DFT results

1. CsCl-type ThTe: DFT-r2SCAN density 10.36 g/cm³, energy above competing phases -72 meV/atom, cohesive energy 5.35 eV/atom, states at Fermi level 0.43 per eV per atom [experimental value: density = 10.63 g/cm³ (CsCl type, X-ray density)]